We ran r2SCAN meta-GGA on the (11-24) surface plane of EuZnGe (europium zinc germanide) in #194 and found that its surface energy σ is 1.0 J m-2.
We ran r2SCAN meta-GGA on antiperovskite Ti3InN(100) and found that its surface energy σ is 1.8 J m-2.